Simulation summary

ZrPtS4 (P2/c) by HSE06+D3 → configurational energy (P2/m ordering taken as zero) -13.59 meV per atom
Ca2LaInS4 (Imma), Imma order with 62% unlike pairs by DFT (PBEsol) → configurational energy (P2/m ordering taken as zero) 8.228 meV per atom
ordered GaSe₀.₅S₀.₅ (R3m), R3m chemical order, 33% hetero-pairs by CAM-B3LYP (remark: doubtful: it includes the strain energy of another functional's geometry) → configurational energy (P2/m ordering taken as zero) 6.042 meV per atom
CaSrBa₂S₄ (Imma) by DFT (PBEsol) → configurational energy (P2/m ordering taken as zero) 0.106 meV per atom
PtV₂Nb₂ (Cm) by PET-MAD-S 1.6 (machine-learned potential) → configurational energy (P2/m ordering taken as zero) -21.88 meV per atom
HgSn₂MgSe₄ (Imma), Imma chemical order, 46% hetero-pairs by PET-OMat-S (machine-learned potential) → configurational energy (P2/m ordering taken as zero) 0.268 meV per atom
TiCaK₂Se₄ (P1̄), P1̄-type ordering by r2SCAN0 (remark: doubtful: it includes the strain energy of another functional's geometry) → configurational energy (P2/m ordering taken as zero) -31.44 meV per atom
W₂ZrNbC₄ (Imma), Imma chemical order, 62% hetero-pairs by SCAN+rVV10 (remark: doubtful: it includes the strain energy of another functional's geometry) → configurational energy (P2/m ordering taken as zero) 61.05 meV per atom
La4PtSeS2 (Cmmm) by PET-MAD-S 1.6 (machine-learned potential) → configurational energy (P2/m ordering taken as zero) -7.435 meV per atom
Sr₄PSbICl (P1) by hybrid DFT (HSE06) (remark: doubtful: it includes the strain energy of another functional's geometry) → configurational energy (P2/m ordering taken as zero) 5.068 meV per atom
ScCdMgN (R3m) by HISS (remark: doubtful: it includes the strain energy of another functional's geometry) → configurational energy (P2/m ordering taken as zero) -145.9 meV per atom
Y₄AsSb₂Se (Cmmm) by hybrid DFT (HSE06) (remark: doubtful: it includes the strain energy of another functional's geometry) → configurational energy (P2/m ordering taken as zero) 14.42 meV per atom